Computed values

Ta2NiAl3 in R-3m, Si substituting for Al, 1 in 12; optB88-vdW (remark: doubtful: it includes the strain energy of another functional's geometry); substitution energy: -0.18 eV